Within HSE06 on r²SCAN geometries, a Zn atom (with a share of the trapped electrons; neighbours O at 1.97, 2.06 and 2.17 Å; nearest metal Zn at 2.51 Å; 3.75 Å from the defect) at interstitial H (charge -1; as a hydroxyl; nearest metals Zn at 2.3 Å, Zn at 2.3 Å, Zn at 2.6 Å, Zn at 2.7 Å and In at 2.8 Å) in amorphous mixed oxide of indium, gallium and zinc in the atomic proportions 1:3:6 (remark: such values missed their lab check; a learned potential made the glass; metals trap two of the electrons, and in HSE06 such forms are almost never as stable as charge +1; the sign means little, as η is near 1) is found to have a ⁶⁷Zn quadrupolar coupling constant C_Q of 27.6 MHz and a η (EFG) of 0.94.
A Zn atom (bonded to 4 O; 2.89 Å from the defect) at interstitial H (charge -1; as a hydroxyl; nearest metals Ga at 2.3 Å, Zn at 2.4 Å, Zn at 2.6 Å, Zn at 2.7 Å and Zn at 2.9 Å) in amorphous gallium zinc oxide with an atomic Ga:Zn ratio of 1:1 was studied in HSE06 on r²SCAN geometries (remark: such values missed their lab check; a learned potential made the glass; metals trap two of the electrons), where its ⁶⁷Zn quadrupolar coupling constant C_Q equals 27.4 MHz.
Within LAK on r²SCAN geometries, a Zn atom (bonded to 4 O; 3.76 Å from the defect) at an O vacancy holding one H (charge +1; as H on metal; the missing O was bonded to 4 Zn; nearest metals Zn at 1.8 Å, Zn at 1.9 Å, Zn at 2.6 Å, Zn at 2.7 Å and Zn at 3.1 Å) in amorphous gallium zinc oxide with an atomic Ga:Zn ratio of 1:5 (remark: such values missed their lab check; a learned potential made the glass) is found to have a ⁶⁷Zn quadrupolar coupling constant C_Q of -18.3 MHz.
Within r²SCAN, a Zn atom (bonded to 4 O; 2.63 Å from the defect) at interstitial H (charge -1; as a hydroxyl; nearest metals In at 2.5 Å, Zn at 2.5 Å, Zn at 2.6 Å, Zn at 2.6 Å and Zn at 2.7 Å) in amorphous indium zinc oxide with an atomic In:Zn ratio of 1:3 (remark: such values missed their lab check; a learned potential made the glass; it may ionize in a larger cell; metals trap two of the electrons, and in HSE06 such forms are almost never as stable as charge +1; includes a lasting rearrangement of the glass) is found to have a ⁶⁷Zn quadrupolar coupling constant C_Q of 22.8 MHz and a η (EFG) of 0.33.